## gaseous Al(OH), name: hydroxoaluminium
binary-encounter-Bethe (BEB) theory on G0W0 levels//ωB97X-D3(BJ) results
remark: not checked against measurements
total electron-impact ionization cross section at 10 eV: 0.284 Å²
total electron-impact ionization cross section at 12 eV: 0.848 Å²
total electron-impact ionization cross section at 15 eV: 1.86 Å²
total electron-impact ionization cross section at 20 eV: 3.14 Å²
total electron-impact ionization cross section at 30 eV: 4.61 Å²
total electron-impact ionization cross section at 50 eV: 5.52 Å²

## zinc-blende aluminium arsenide (F-43m, cubic), complex of a hydrogen interstitial defect and a vacant aluminum site, ground-state structure at each charge state q
DFT-HSE06 results
remark: not checked against measurements
change in formation energy at a hydrostatic volume change of -1.5% (charge -2, Fermi level at the valence band top): -43 meV
change in formation energy at a hydrostatic volume change of +1.5% (charge -2, Fermi level at the valence band top): 29 meV
change in formation energy at -2% biaxial strain in the (001) plane in the most favourable orientation (charge -2, Fermi level at the valence band top): -236 meV
change in formation energy at +2% biaxial strain in the (001) plane in the most favourable orientation (charge -2, Fermi level at the valence band top): -237 meV
change in formation energy at -1% strain under uniaxial stress along [110] in the most favourable orientation (charge -2, Fermi level at the valence band top): -146 meV
change in formation energy at +1% strain under uniaxial stress along [110] in the most favourable orientation (charge -2, Fermi level at the valence band top): -60 meV

## the gas-phase protolysis Al(CH3)(OH)Cl + H2O → Al(OH)2Cl + CH4
CCSD(T)//ωB97X-D3(BJ) results
reaction enthalpy at 298 K: -127.5 kJ/mol

## β-gallia, vanadium-for-gallium substitution, charge +1, spin 1/2, on the Ga site with 6 O at a mean 2.00 Å, about Cs symmetry, nucleus: Ga with 4 O at 1.82 to 1.89 Å, 3.34 Å from the atom with the most spin, mean of 2 alike
PBEsol on HSE06 geometries results
net spin on the atom (in its Voronoi cell): 0.000 electrons

## SiO2/Si3N4, N atom (bonded to 2 Si at 1.67 to 1.73 Å and 1 Al at 1.85 Å; bonded to the added Al; 2.9 Å into the amorphous Si3N4 from the interface) at a Si dangling bond (backed by three N) with Al in place of the Si (charge -3; spin moment 1 μB; 2.1 Å into the amorphous Si3N4 from the interface) in a stack
PBEsol ΔSCF on HSE06 geometries results
remark: atoms' shifts narrowly missed their lab check; one small model of the interface; the mean of any spin-split line
core-level N 1s binding-energy shift (relative to the same atom without the defect): -2.57 eV

## hexagonal wurtzite-phase CdSe, space group P6₃mc (No. 186), with In on 6.25% of the Cd sites (1.1×10^21 cm^-3), periodically repeated neutral impurity, at the pure host's r2SCAN+rVV10 lattice constants, SOC not included
LAK on r2SCAN geometries results
remark: the same calculation in HSE06 missed its lab check
theoretical change in the band gap on doping (between the host-like band edges): -0.160 eV

## zinc-blende GaAs (F-43m), Rh on Ga's site, net spin 1 μB at charge +1 and 2 μB at charge 0
DFT-r2SCAN results
remark: the spin is unsure; such energies were too low in their lab check
vertical emission energy if radiative (electron capture at charge +1): 0.53 eV
vertical photoionization energy (electron release from charge 0): 0.74 eV
vertical emission energy if radiative (hole capture at charge 0): 0.21 eV
vertical photoionization energy (hole release from charge +1): 0.43 eV

## Mo vacancy at the Si-terminated C11b MoSi2(101) surface, unreconstructed surface, lowest-energy termination
DFT-r2SCAN results
remark: not checked against measurements; its lowest form is Si vacancy plus Si on Mo's site; a lower path may exist; may depend on the cell's size; may not be converged with the cell's size; uses lower magnetic states in which it wasn't relaxed; this ideal face wouldn't be stable in equilibrium
Vineyard attempt frequency (along [010]): 49 THz
magnitude of the saddle's imaginary frequency (along [010]): 1.8 THz

## non-crystalline In–Ga–Zn oxide with [In]:[Ga]:[Zn] = 1:3:6, O atom (bonded to 1 In, 1 Ga and 2 Zn; to 1 In, 1 Ga and 1 Zn without the defect; 3.22 Å from the defect) at an O vacancy holding one H (charge -1; as H on metal; the missing O was bonded to 1 In, 1 Ga and 2 Zn; nearest metals Zn at 1.5 Å, Ga at 1.7 Å, Zn at 2.0 Å, In at 2.6 Å and Ga at 3.5 Å)
LAK on r2SCAN geometries results
remark: such values missed their lab check; a learned potential made the glass; metals trap two of the electrons, and in HSE06 such forms are almost never as stable as charge +1
quadrupole coupling C_Q of ¹⁷O: 3.15 MHz

## InGaZnO4 (amorphous, quench rate = 3 K/ps), In atom (bonded to 5 O; 3.82 Å from the defect) at an O vacancy (charge 0; the missing O was bonded to 2 In and 2 Zn; nearest metals In at 1.9 Å, In at 1.9 Å, Zn at 2.2 Å, Zn at 2.3 Å and Ga at 3.4 Å)
LAK on r2SCAN geometries results
remark: such values missed their lab check, which had only other elements; a learned potential made the glass
quadrupole coupling C_Q of ¹¹⁵In: -252 MHz

## reaction Ni(CH2CHCH2)(Cp)* → Ni(cyclo[CCHCHCHCH])(CH2CHCH2)* + H* on Ni/Si-terminated NiSi(111) precovered with 4.3 I per nm², 1.16 nm² of surface per periodic cell
optB88-vdW//rev-vdW-DF2 results
remark: the same calculation in rev-vdW-DF2 missed its lab check on clean surfaces' barriers; the barrier may be too high, as the path starts above the reactants' lowest state; the layer rearranges into a higher form than its reference, and a lower one may exist; it binds differently on the clean surface
energy of the transition state less that on the clean surface, both relative to the gas: 0.82 eV

## reaction Rh(acac)(cod)* + O* → Rh(acac)* + cyclo[CH(O)CH2CH2CHCHCH2CH2CH]* on Rh(111) precovered with 7.6 O per nm², 1.57 nm² cell, acac: acetylacetonate, cod: 1,5-cyclooctadiene
harmonic transition-state theory on rev-vdW-DF2 results
remark: this method missed its lab check on clean surfaces' barriers; the layer rearranges into a higher form than its reference, and a lower one may exist; the layer has a lower arrangement that the search missed; the barrier may be too high, as the path starts above the reactants' lowest state; the search may have missed a lower arrangement of the layer; the barrier may be too low, as DFT didn't follow the whole path; DFT didn't follow the whole path; may be too fast, as any rise to the separated fragments isn't counted
log10 of the forward rate constant in s⁻¹ (200 °C, per site at unit coverages): -28.1
log10 of the forward rate constant in s⁻¹ (300 °C, per site at unit coverages): -21.2
log10 of the forward rate constant in s⁻¹ (400 °C, per site at unit coverages): -16.3